r²SCAN+rVV10 gives the band of the twist of CH2 bonded to C and Si (mixed with the rock of CH3 bonded to C; the higher in wavenumber of 2 such; one mode per cell) at the reacting site after the step O-H* + Si(nPr)Cl3 → O-Si(nPr)Cl2* + HCl on amorphous SiO2 with 4.1 OH/nm² (in-plane cell area of 1.5 nm²) (remark: not checked against measurements; one small patch, and a learned potential made the glass; the product may have lower forms) an IR intensity per cell from the dynamic dipole normal to the surface of 0.0 km/mol.